DFT results

DFT (r2SCAN) predicts that a Th2Ge(110) slab in I4/mcm has a surface energy γ of 1.45 J/m2.
DFT (r2SCAN) predicts that BaCuO2 in Cmcm has a theoretical density of 5.87 g/cm³, an energy relative to competing phases of -26 meV atom⁻¹ and an E_coh of 4.77 eV/atom.
DFT (r2SCAN) predicts that the (201) face of Bi2O2(BO3) in Cmc21 has a surface energy γ of 0.50 J/m2.
hybrid DFT (HSE06) predicts that orthorhombic perovskite scandium aluminate has a calculated smallest valence-to-conduction band separation at the same k-point of 6.77 eV.
r2SCAN+rVV10 predicts that BiTa3O9 in Pnma has a K0 of 168 GPa.
PBE0 gives In2SiO5 in C2/c a net spin moment of 0.00 μ_B/atom.
r2SCAN, for the best-conducting or the mean polarisation gives Y2SbSe in Pmmn (remark: above a zero of ε1 at 1.43 eV that is too damped to count) a lowest plasmon energy (best-conducting or mean polarization) of 15.42 eV.
r2SCAN+rVV10 predicts that KNa2ErI6 in C2 has a K0 of 12 GPa.
r2SCAN+rVV10 gives CdIn2Se4 in I-42m a minimum optical vibrational frequency of 55 cm^-1 and a highest zone-centre vibrational frequency including the LO shift of 237 cm^-1.
r2SCAN+rVV10 predicts that the (131) surface of Nd2Er3Te6 in C2/m has an E_vac − EF of 3.26 eV.
DFT (r2SCAN) predicts that HoTi2Ga4 in I4/mmm has a K0 of 104 GPa.
DFT (r2SCAN) gives a Fe6CoSi(001) slab in P4/mmm a surface energy γ of 2.26 J/m2.
DFT (r2SCAN) gives Ag2MnGeS4 in I-4 a max. atomic moment of 4.17 μ_B, a spontaneous magnetization of 0.00 T and an energy change from FM to the most stable non-FM ordering of -7 meV per magnetic atom.
DFT (r2SCAN) gives FeSi-type cobalt monosilicide a shear modulus of 133 GPa and a tensile modulus of 337 GPa.
DD-r2SCANH with spin-orbit coupling predicts that MgZnSnO4 in P4122 has an Eg^dir − Eg (DD-r2SCANH) of 0.17 eV.
DFT (r2SCAN) gives CaSb2Te4 in R-3m a K0 of 23 GPa.
DFT (r2SCAN) gives AgTaWO6 in Pna21 (temperature: 300) a lattice contribution to the thermal conductivity at 300 K, maximized over direction (Boltzmann equation, r2SCAN functional) of 1.57 W m-1 K-1, a κL (avg., isotopically pure, 300 K, r2SCAN-BTE) of 1.51 W m-1 K-1, a four-phonon (4ph) share of scattering among the phonons responsible for heat transport at 300 K from the Peierls–Boltzmann equation in r2SCAN of 19.5 %, a κ-weighted median phonon MFP (r2SCAN, BTE, 300 K) of 3.1 nm, a κph,a (300 K, r2SCAN BTE) of 1.57 W m-1 K-1 and a κL along b at 300 K (r2SCAN, phonon BTE) of 1.39 W m-1 K-1.
DFT (r2SCAN) gives Ir6Al2B in Fm-3m a shear modulus of 137 GPa and a tensile modulus of 356 GPa.
hybrid DFT (HSE06) predicts that Ag2ZnGeS4 in Pc has a net spin moment of 0.00 μ_B/atom.
derived from AMSET without the carriers' screening of phonons (r2SCAN's bands fitted to HSE06's, with spin-orbit coupling), and from the phonons' Boltzmann equation (r2SCAN) gives AgAlSnSe4 in I-4 a peak p-type ZT at 600 K with the lattice thermal conductivity scaled from 300 K of 0.379.
r2SCAN, of the electrons alone, at long wavelengths predicts that chalcopyrite ZnSiAs2 in I-42d has a birefringence δ of 0.029 and a refractive index of 3.304. In experiments on ZnSiAs2 (I-42d), the refractive index is 3.19 (chalcopyrite, at 10600 nm).
r2SCAN+rVV10 predicts that a Rb4Hf3S14(010) slab in C2/c has a surface energy γ of 0.34 J/m2.
DFT (r2SCAN) predicts that a Sc2N(211) slab in Fd-3m has a surface energy γ of 1.82 J/m2.
DFT (r2SCAN) gives Fe3GaC in R-3m an E_form of 0.03 eV/atom.